B3Sb2As (Imm2), -0.75% biaxial strain in the (001) plane by GGA-PBEsol => m$_{e}$* 0.30 m_0
W2Mo2S3Te5 (Pm) by r2SCAN+D3(BJ) => hole eff. mass (directional harmonic avg.) 1.806 m_0
MgBi2TiS6 (R3) by PET-OMat-S (machine-learned potential) (remark: without LO-TO splitting) => highest optical phonon frequency at Γ 334 cm-1
A15 V3As (Pm-3n), +1% biaxial strain in the (110) plane by GGA-PBEsol => E$_{strained}$ − E$_{unstrained}$ 2.794 meV/atom, mean in-plane stress σ$_{∥}$ (positive = tensile) 3.768 GPa